Computed values

| formula | space group | theory | remark | result |
|---|---|---|---|---|
| La2MgMnO6 | No. 148 | r2SCAN meta-GGA | the magnetic order is undecided | largest local moment 2.47 Bohr magnetons; volume magnetization μ0M 0.00 T; energy gain of the FM state over the most stable alternative spin configuration -5 meV per magnetic atom |
| Cs2S2O6 | No. 186 | DD-RSH-CAM with spin-orbit coupling | - | calculated band-gap energy 9.7 eV |